Simulation summary

(101)-oriented alpha-cristobalite SiO$_2$ with 4.9 Q3 Si-OH surface sites per nm², band of the O-H stretch of hydrogen-bonded OH bonded to Si (one mode per cell) at the reacting site after the step Hf-O-H* + TiCl4 → Hf-O-TiCl3* + HCl (earlier: HfCl4 binds at O-H and loses Cl as HCl, then H2O replaces the grafted group's Cl with OH, releasing HCl (three times)), 1.6 nm² surface cell / rev-vdW-DF2 (remark: such values missed their lab check in r2SCAN+rVV10; the product may have lower forms) / harmonic vibrational frequency 3385 cm^-1